DFT results

| formula | system | theory | remark | result |
|---|---|---|---|---|
| InGaZnO$_{4}$ in the amorphous phase | Ga atom (bonded to 5 O; 3.56 Å from the defect) at an O vacancy (charge +2; the missing O was bonded to 1 In, 1 Ga and 2 Zn; nearest metals Ga at 2.0 Å, Zn at 2.1 Å, Zn at 2.2 Å, In at 2.4 Å and Ga at 3.5 Å) | LAK on r2SCAN geometries | such values missed their lab check; a learned potential made the glass | quadrupole coupling C_Q of ⁷¹Ga -17.3 MHz |
| amorphous InGaZnO_x (In/Ga/Zn molar ratio 2/2/1) | Ga atom (bonded to 4 O at 1.82 to 1.88 Å), quenched structure 7, no defects | r2SCAN with semicore states | such values missed their lab check; a learned potential made the glass | quadrupole coupling C_Q of ⁷¹Ga 17.9 MHz |
| amorphous oxide of Ga and Zn in the atomic ratio 1:1 | Ga atom (bonded to 4 O at 1.82 to 1.89 Å) (the 3rd highest in coupling of 3 such), quenched structure 1, no defects | LAK on r2SCAN geometries | such values missed their lab check; a learned potential made the glass | quadrupole coupling C_Q of ⁷¹Ga -17.4 MHz |
| amorphous In-Ga oxide (In:Ga = 1:5) | Ga atom (bonded to 4 O; to 6 O without the defect; 2.07 Å from the defect) at an O vacancy (charge 0; the missing O was bonded to 2 In and 2 Ga; nearest metals In at 2.0 Å, In at 2.0 Å, Ga at 2.1 Å, Ga at 2.5 Å and Ga at 3.1 Å) | HSE06 on r2SCAN geometries | such values missed their lab check; a learned potential made the glass | quadrupole coupling C_Q of ⁷¹Ga 30.1 MHz |
| Ga$_{2}$O$_{3}$ in the amorphous phase | Ga atom (bonded to 5 O; to 4 O without the defect; 3.81 Å from the defect) at an O vacancy (charge 0; the missing O was bonded to 2 Ga; nearest metals Ga at 1.3 Å, Ga at 1.6 Å, Ga at 3.0 Å, Ga at 3.5 Å and Ga at 3.7 Å) | DFT (r2SCAN) | such values missed their lab check; a learned potential made the glass; includes a lasting rearrangement of the glass | quadrupole coupling C_Q of ⁷¹Ga 23.5 MHz; field-gradient asymmetry η 0.64 |
| amorphous oxide of In and Ga in the atomic ratio 2:1 | Ga atom (bonded to 4 O; 2.35 Å from the defect) at interstitial H (charge -1; as a hydroxyl; nearest metals Ga at 2.3 Å, In at 2.6 Å, Ga at 2.7 Å, In at 3.0 Å and Ga at 3.5 Å) | LAK on r2SCAN geometries | such values missed their lab check; a learned potential made the glass; it may ionize in a larger cell; metals trap two of the electrons, and in HSE06 such forms are almost never as stable as charge +1; includes a lasting rearrangement of the glass; the sign means little, as η is near 1 | quadrupole coupling C_Q of ⁷¹Ga -14.2 MHz |
| amorphous oxide of Ga and Zn in the atomic ratio 2:1 | Ga atom (bonded to 4 O at 1.80 to 1.90 Å), quenched structure 2, no defects | HSE06 on r2SCAN geometries | such values missed their lab check; a learned potential made the glass | quadrupole coupling C_Q of ⁷¹Ga -16.6 MHz |
| amorphous InGaZnO_x (In/Ga/Zn molar ratio 1/1/2) | Ga atom (bonded to 5 O; 2.94 Å from the defect) at interstitial H (charge -1; as a hydroxyl; nearest metals Zn at 2.3 Å, Zn at 2.4 Å, In at 2.5 Å, Ga at 2.6 Å and Ga at 2.8 Å) | DFT (r2SCAN) | such values missed their lab check; a learned potential made the glass; it may ionize in a larger cell; metals trap two of the electrons, and in HSE06 such forms are almost never as stable as charge +1 | quadrupole coupling C_Q of ⁷¹Ga -28.4 MHz; field-gradient asymmetry η 0.77 |
| amorphous In-Ga oxide (In:Ga = 1:2) | Ga atom (bonded to 4 O; 2.62 Å from the defect) at interstitial H (charge +1; as a hydroxyl; nearest metals Ga at 2.4 Å, In at 2.5 Å, Ga at 2.6 Å, In at 2.7 Å and Ga at 2.8 Å) | HSE06 on r2SCAN geometries | such values missed their lab check; a learned potential made the glass | quadrupole coupling C_Q of ⁷¹Ga -13.3 MHz |
| amorphous In-Ga-Zn oxide (In:Ga:Zn = 3:2:1) | Ga atom (bonded to 6 O at 1.92 to 2.17 Å), defect-free, quenched sample 2 | HSE06 on r2SCAN geometries | such values missed their lab check; a learned potential made the glass | quadrupole coupling C_Q of ⁷¹Ga -7.0 MHz |
| amorphous InGaZnO_x (In/Ga/Zn molar ratio 2/1/1) | Ga atom (bonded to 4 O at 1.82 to 1.87 Å), quenched structure 2, no defects | DFT (r2SCAN) | such values missed their lab check; a learned potential made the glass | quadrupole coupling C_Q of ⁷¹Ga -11.7 MHz; field-gradient asymmetry η 0.36 |
| amorphous InGaZnO_x (In/Ga/Zn molar ratio 4/2/3) | Ga atom (bonded to 4 O; 3.36 Å from the defect) at an O vacancy holding one H (charge -1; as H on metal; the missing O was bonded to 3 In; nearest metals In at 1.4 Å, In at 2.1 Å, In at 2.3 Å, Zn at 2.9 Å and Zn at 3.3 Å) | DFT (r2SCAN) | such values missed their lab check; a learned potential made the glass; it may ionize in a larger cell; metals trap two of the electrons, and in HSE06 such forms are almost never as stable as charge +1 | quadrupole coupling C_Q of ⁷¹Ga 15.7 MHz; field-gradient asymmetry η 0.20 |
| amorphous Ga-Zn oxide (Ga:Zn = 5:1) | Ga atom (bonded to 5 O; 3.04 Å from the defect) at an O vacancy holding one H (charge -1; as H on metal; the missing O was bonded to 3 Ga; nearest metals Ga at 1.3 Å, Ga at 2.0 Å, Ga at 2.4 Å, Ga at 3.0 Å and Ga at 3.5 Å) | LAK on r2SCAN geometries | such values missed their lab check; a learned potential made the glass; metals trap two of the electrons, and in HSE06 such forms are almost never as stable as charge +1 | quadrupole coupling C_Q of ⁷¹Ga -22.5 MHz |
| amorphous InGaZnO_x (In/Ga/Zn molar ratio 2/1/2) | Ga atom (neighbours O at 1.86, 1.89 and 1.90 Å; H at 1.60 Å; nearest metal Ga at 2.99 Å; 1.6 Å from the defect) at interstitial H (charge -1; as H on metal; nearest metals Ga at 1.6 Å, Ga at 2.1 Å, Zn at 2.9 Å, Ga at 3.2 Å and Ga at 3.2 Å) | LAK on r2SCAN geometries | such values missed their lab check; a learned potential made the glass; usually not the lowest form at this charge | quadrupole coupling C_Q of ⁷¹Ga -10.1 MHz; field-gradient asymmetry η 0.59 |
| amorphous oxide of In and Ga in the atomic ratio 1:1 | Ga atom (bonded to 5 O; 3.88 Å from the defect) at an O vacancy (charge +2; the missing O was bonded to 1 In and 2 Ga; nearest metals Ga at 1.8 Å, In at 2.3 Å, Ga at 2.7 Å, Ga at 2.8 Å and In at 3.2 Å) | HSE06 on r2SCAN geometries | such values missed their lab check; a learned potential made the glass; includes a lasting rearrangement of the glass | quadrupole coupling C_Q of ⁷¹Ga -11.3 MHz |
| amorphous InGaZnO_x (In/Ga/Zn molar ratio 1/2/1) | Ga atom (bonded to 4 O at 1.82 to 1.86 Å), quenched structure 3, no defects | HSE06 on r2SCAN geometries | such values missed their lab check; a learned potential made the glass; the sign means little, as η is near 1 | quadrupole coupling C_Q of ⁷¹Ga -10.1 MHz |